{"formula": "MoSi2-type Au₂Al", "case": "+1.6% uniaxial strain along [110]", "xc": "OFR2", "V/N [Å³/atom]": 16.2}